Computed values

The (10-11) facet of MnPt2Sn4 intermetallic (R-3m) (11.1-Å-thick slab) was studied in DFT-LDA, where its net magnetic moment μ equals 0.6 μB per atom.

A (10-10) surface slab of triberyllium dinitride (Be3N2) (t ≈ 7 Å, outermost Be atoms replaced with Mn) was studied in DFT (PBEsol), where its net magnetic moment μ equals 0.4 μB per atom.

Within N12, the (101) facet of calcium cobalt fluoride CaCoF4 (I4_1/a) (9.4-Å-thick slab) is found to have a net magnetic moment μ of 0.5 μB per atom.

Within r2SCAN meta-GGA, the (100) facet of potassium titanium fluoride K2TiF5 (Immm) (9.9-Å-thick slab) is found to have a net magnetic moment μ of 0.1 μB per atom.

Ti2MnFe (Fm-3m) was studied in DFT (PBEsol), where its net magnetic moment μ equals 0.1 μB per atom.

Within LDA+SOC, the nickel silicide Ni5Si (Cmmm) is found to have a net magnetic moment μ of 0.0 μB per atom.

The (110) facet of Pt4NiAu intermetallic (P4/mmm) (7.8-Å-thick slab) was studied in HSEsol, where its net magnetic moment μ equals 0.3 μB per atom.

Within DFT-LDA, the cesium iridium oxide Cs4IrO4 (C2/m) (remark: doubtful: the smearing may have much effect on the result) is found to have a net magnetic moment μ of 0.3 μB per atom.